First-principles data

With DFT (r2SCAN), we obtain for monoclinic Rb2Na4Ag2S3O [Pm] (remark: doubtful: the cell and its end members may not have kept one structure) an alloy formation enthalpy from the Pnnm parent compounds RbNa2AgO2 and RbNa2AgS2 of 20.09 meV atom⁻¹.